Calculated properties

## Sr4Cu4AsPBi2 (space group P-6m2, hexagonal)
PET-MAD-S 1.6 (machine-learned potential) results
formation energy: -0.75 eV/atom

## AlAgMgSe3 (space group Cc, monoclinic)
hybrid DFT (HSE06) results
formation energy: -0.97 eV/atom

## AlBaO3 (space group Pm-3m, cubic)
DFT (LDA) results
formation energy: -2.98 eV/atom

## Cr2Cu2Sr2TeS5 (space group Pm, monoclinic)
SCAN+rVV10 results
remark: doubtful: it includes the strain energy of another functional's geometry
formation energy: -1.21 eV/atom

## AgIr8 (space group I4/mmm, tetragonal)
DFT (PBEsol) results
formation energy: 0.41 eV/atom

## PtNiGe4 (space group P2_12_12, orthorhombic)
hybrid DFT (HSE06) results
formation energy: -0.27 eV/atom

## RbVP2O8 (space group C2/m)
hybrid DFT (HSE06) results
formation energy: -2.36 eV/atom

## Rb2KCu3Bi2 (space group R-3m)
DFT (r2SCAN) results
formation energy: -0.15 eV/atom

## HgK2Rb3Sb2 (space group R-3m, rhombohedral)
hybrid DFT (HSE06) results
formation energy: -0.38 eV/atom

## PbRuO3 (space group P21/m)
SCAN+rVV10 results
formation energy: -1.15 eV/atom

## AuCuRb2I6 (space group I4/mmm, tetragonal)
PET-OMAD-S (machine-learned potential) results
formation energy: -0.79 eV/atom

## Pt3Fe3Mn2 (space group R3m, rhombohedral)
DFT (PBEsol) results
remark: doubtful: the run may have ended in a false, metastable or unconverged electronic or spin state
formation energy: 0.03 eV/atom